Simulation summary

Within r²SCAN+rVV10, the band of the O-H stretch of weakly hydrogen-bonded OH bonded to Si (the higher in wavenumber of 2 such; 2 modes per cell) at the reacting site before the step O-H* + BCl3 → O-BCl2* + HCl on low-cristobalite SiO2(101) (single-silanol coverage: 4.9 nm⁻²) (1.6 nm² cell) (remark: such values missed their lab check in r2SCAN+rVV10; rough for a hydrogen-bonded group) is found to have a band position with Morse anharmonic correction of 3582 cm-1.

The band of the symmetric N-H stretch of weakly hydrogen-bonded NH2 bonded to Si (one mode per cell) at the reacting site after the step Ru(chd)(CO)3 → Ru(chd)(CO)2* + CO (chd = 1,3-cyclohexadiene) on NH2/NH-terminated β-Si3N4(0001) (6.0 NH2 nm⁻², 6.0 NH nm⁻²) (1.5 nm² cell) was studied in r²SCAN+rVV10 (remark: such values missed their lab check in r2SCAN+rVV10; the product may have lower forms; rough for a hydrogen-bonded group), where its band position with Morse anharmonic correction equals 3365 cm-1.

Within r²SCAN+rVV10, the band of the O-H stretch of weakly hydrogen-bonded OH bonded to two Al (the lower in wavenumber of 2 such; one mode per cell) at the reacting site before the step O-H* + O-SiMe2(NMe2)* → (O)2SiMe2* + HNMe2 (earlier: SiMe2(NMe2)2 binds at O-H and loses NMe2 as HNMe2) on (0001)-oriented α-Al2O3 with a hydroxylated surface (15.3 bridging OH sites/nm²) (1.4 nm² cell) (remark: such values missed their lab check in r2SCAN+rVV10; rough for a hydrogen-bonded group) is found to have a band position with Morse anharmonic correction of 3666 cm-1.

Within r²SCAN+rVV10, the band of the O-H stretch of hydrogen-bonded OH bonded to two Hf (one mode per cell) at the reacting site after the step O-H* + RuCp2 → O-Ru(C5H5)* + CpH on hydroxylated (-111) surface of monoclinic HfO2 with 2.3 terminal OH/nm² and 2.3 bridging OH/nm² (1.3 nm² cell) (remark: such values missed their lab check in r2SCAN+rVV10; the product may have lower forms; rough for a hydrogen-bonded group) is found to have a band position with Morse anharmonic correction of 3008 cm-1.

Within r²SCAN+rVV10, the band of the N-H stretch of weakly hydrogen-bonded NH bonded to Al and Hf (one mode per cell) at the reacting site after the step N-H* + Hf(NEtMe)4 → N-Hf(NEtMe)3* + HNEtMe on AlN(10-10), with one NH2 on each top Al and one H on each top N (0.9 nm² cell) (remark: noisy force constants; the product may have lower forms; rough for a hydrogen-bonded group) is found to have a band position with Morse anharmonic correction of 3243 cm-1.

Within r²SCAN+rVV10, the band of the O-H stretch of hydrogen-bonded OH bonded to two Zr (4 modes per cell) on hydroxylated m-ZrO2(001) with 7.5 bridging OH/nm² (1.1 nm² cell) (remark: such values missed their lab check in r2SCAN+rVV10; rough for a hydrogen-bonded group) is found to have a band position with Morse anharmonic correction of 3323 cm-1.